DFT results

Task: estimate the hybrid DFT (HSE06) result for HLi$_{2}$PS$_{4}$ (P1, #1) (-3% uniaxial strain along [100]).
Answer: calculated band gap E$_{g}$ 3.68 eV

Task: estimate the TASK result for half-Heusler RhSbTh.
Answer: m$_{e}$* 0.38 m₀